Li14Tc2N9 [P-3] was studied in hybrid DFT (HSE06), where its sizes of the largest moments within atomic spheres (Tc) equals 0.22 μB.
Rb4CdPu3O12 [No. 229] was studied in DFT (r2SCAN), where its effective density of valence states at 300 K equals 3.3e+19 per cm³, its distance to the next valence band of its spin equals 0.26 eV and its distance to the valence top of the other spin equals 1.12 eV.
Ti3Mo [No. 225] was studied in DFT (r2SCAN), where its net moment equals 0.67 μB per atom.
β-indium iodate was studied in r2SCAN+rVV10, where its mean Bader charge (In) equals 2.10 e, its mean Bader charge (I) equals 2.73 e and its mean Bader charge (O) equals -1.14 e.
Mg2CoNiGe2 [No. 72] was studied in DFT (r2SCAN), where its plasma frequency equals 3.57 eV, its rms Fermi velocity equals 4.27 ×10⁵ m/s, its resistivity times mean free path equals 17.5 ×10⁻¹⁶ Ω m², its lowest plasma frequency equals 3.50 eV, its highest plasma frequency equals 3.64 eV and its resistivity times mean free path along best axis equals 16.9 ×10⁻¹⁶ Ω m².
Within r2SCAN+rVV10, La5IrS4 [No. 87] is found to have a volume of 25.9 Å³ per atom.
Within r2SCAN+rVV10 shifted to the HSE06 gap, C10H8F2O2 [No. 1] is found to have a refractive index at 589 nm (at 25° from c) of 1.62, a refractive index at 589 nm (along a) of 1.73 and a refractive index at 589 nm (at 38° from b) of 1.84.
Within r2SCAN+U+rVV10, KYVBr6 [No. 163] is found to have a net moment of 0.33 μB per atom.
Mg14MnCu [No. 187] was studied in DFT (r2SCAN), where its mean Bader charge (Mg) equals 0.60 e, its mean Bader charge (Mn) equals -4.21 e and its mean Bader charge (Cu) equals -2.62 e.
Sr2Pd3In2 [No. 12] was studied in DFT (r2SCAN), where its states at the Fermi level equals 0.54 per eV per atom.
Within DFT (r2SCAN), Ir2CuInB [No. 123] is found to have a resistivity times mean free path along worst axis of 26.4 ×10⁻¹⁶ Ω m².
Within r2SCAN+U, Co3SnO8 [P63mc] is found to have a nearest neighbours (Co–O) of 1.85 Å and a nearest neighbours (Sn–O) of 2.03 Å.
Within hybrid DFT (HSE06), C2H7NO3S [P21/c] is found to have a calculated band gap of 7.83 eV.
Within r2SCAN+rVV10 shifted to the HSE06 gap, C14H11CsO4 [C2/c] is found to have an onset of direct absorption at 1 per μm of 4.87 eV, a calculated onset above band gap of 0.10 eV, an onset of direct absorption at 10 per μm of 4.95 eV, a direct absorption at 589 nm of 0.00 per μm and an efficiency of an ideal solar cell 0.5 μm thick by direct absorption of 0.0 %.
C21H24O8S2 [P1] was studied in r2SCAN+rVV10, where its calculated least direct gap equals 4.03 eV.
La5Sn2Sb2 [No. 64] was studied in r2SCAN+rVV10, where its field gradient Vzz (Sn) equals 13.7 ×10²¹ V/m², its field gradient's asymmetry (Sn) equals 0.15, its field gradient Vzz (Sb) equals 4.71 ×10²¹ V/m², its field gradient's asymmetry (Sb) equals 0.97, its quadrupole coupling size (Sb) equals 61.9 MHz and its highest NQR line (Sb) equals 16.4 MHz.
Ca3Cu5Ga6 [Pmmn] was studied in DFT (r2SCAN), where its states at the Fermi level per eV per atom of its element (Ca 3d) equals 0.36, its states at the Fermi level per eV per atom of its element (Cu 3d) equals 0.099, its states at the Fermi level per eV per atom of its element (Ga 4s) equals 0.051 and its states at the Fermi level per eV per atom of its element (Ga 4p) equals 0.42.
LaY2Rh3 [P-3m1] was studied in DFT (r2SCAN), where its mean Bader basin volume (La) equals 20.1 Å³, its mean Bader basin volume (Y) equals 14.9 Å³ and its mean Bader basin volume (Rh) equals 25.3 Å³.
Within DFT (r2SCAN), Rh2Pt9Cu [No. 123] is found to have a mean spins with what they induce (Rh) of 1.43 μB.
NbSeBr3 [No. 13] was studied in r2SCAN+rVV10, where its elastic constant (C46) equals -1.1 GPa.
Cs2Sr2PuO6 [No. 12] was studied in r2SCAN shifted to the HSE06 gap, where its calculated onset above band gap equals 0.04 eV, its onset of direct absorption at 10 per μm equals 4.16 eV, its direct absorption at 589 nm equals 0.00 per μm and its efficiency of an ideal solar cell 0.5 μm thick by direct absorption equals 3.2 %.
InPS4 [P-1] was studied in r2SCAN+rVV10, where its elastic constant (C24) equals 4.2 GPa, its elastic constant (C25) equals -0.5 GPa, its elastic constant (C26) equals -2.4 GPa, its elastic constant (C34) equals 3.1 GPa, its elastic constant (C35) equals 0.8 GPa and its elastic constant (C36) equals -0.2 GPa.
Within DFT (r2SCAN), Ba2Pt5Ga4 [Fmmm] is found to have an interband ε2 (3 eV) of 6.9 and an interband ε2 (5 eV) of 6.6.
Ba2TcO4 [No. 139] was studied in DFT (r2SCAN), where its quadrupole coupling size (Tc) equals 15.8 MHz and its highest NQR line (Tc) equals 2.64 MHz.